First-principles data

| Compound | Space group | Case | Method | Remark | Result |
|---|---|---|---|---|---|
| Y5PtTe4 | I4/mmm, #139 | - | PBEsol | - | shear modulus (Hill average) 34.68 GPa; Young's modulus (Hill average) 89.31 GPa; elastic constant C11 108.0 GPa; elastic constant C12 68.44 GPa; elastic constant C13 39.32 GPa; elastic constant C33 121.0 GPa |
| Mn4Co5Cu3Al4 | P-43m, #215 | - | r2SCAN | doubtful: it includes the strain energy of another functional's geometry | energy of mixing from MnCo2Al and MnCu2Al in the Fm-3m structure -2.805 meV/atom |
| Sc2InS (11-20) | R3m, #160 | 5.3 Å thick layer | MACE-MPA-0 (machine-learned potential) | - | surface energy 0.9 J/m2 |
| Ge3Se4 | C2/m | (110) surface, 14.3 Å film | PBEsol | - | work function 5.0 eV |
| V6CrGe | Pm-3, #200 | neutral Cr vacancy, 32-atom host supercell, chemical potentials taken from the elemental phases | MACE-MPA-0 (machine-learned potential) | - | formation energy 2.5 eV |
| BaMnGa3 | P4/mmm, #123 | Ge dopant on a Ga site, on 1 of 18 sublattice sites | r2SCAN | doubtful | substitution energy -0.1 eV |
| InAlS2 (100) | I4/mcm, #140 | 11.7 Å thick layer | r2SCAN | - | ionization energy 5.2 eV |
| Ta2W3MoN6 | P3m1 | - | WC | - | density of states within about 0.4 eV of the Fermi level 0.624 states/eV per atom |